[DFT-r2SCAN] ε-W₂C: magnetization M = 0.00 μ_B/atom
[r2SCAN+rVV10] La2NiGa [P21/m]: volume per atom = 24.6 A^3/atom